Calculated properties

Formula  Symmetry  Case  Theory  Volume [Å³/atom]
In<sub>3</sub>Ga<sub>5</sub>As<sub>8</sub>  R3m  ordered, space group R3m, 12% unlike pairs  r²SCAN  24.9
Zn<sub>2</sub>HgSe<sub>2</sub>Te  Cm  -  PET-MAD-S 1.6 (machine-learned potential)  26.7